Crystal, Space group, Case, Method, Result
Bi3PbTe2, "P-3m1, trigonal", -, r2SCAN+rVV10, "ωp,mid/ωp,max (principal values) 1; α_sol (flat surface) 18 %; Q_LSP (−ε′/ε″) at 350 nm 3.61; 350 nm reflectivity 85 %; 350 nm reflectivity contrast between light polarizations 2 points"
HfScB4, "C2/m, monoclinic", -, r²SCAN, electrical resistivity at 300 K 9.0 μΩ cm
2H-AuAlO2, P63/mmc, carriers: holes, "a thermal average over PBEsol's bands (fitted to HSE06's, with spin-orbit coupling)", hole conductivity effective mass (HSE06 bands) 0.824 m_e
PtOsW6, "Pm-3, cubic", -, HSE06, theoretical band gap Eg 0.00 eV